compound & symmetry & system & theory & remark & mean electron mass [m_e] \\
\hline
hieratite (potassium hexafluorosilicate) & - & - & PBEsol & - & 0.57 \\
orthorhombic LaNaO₆Zr₂ & Amm2 & - & PBEsol & doubtful & 0.78 \\
monoclinic C₆Si₅Sn & C2 & external pressure of 15 GPa & PBEsol & - & 0.29 \\
rhombohedral In₃O₆Sc & R3 & -1% uniaxial strain parallel to [112̄0] & PBEsol & - & 0.27 \\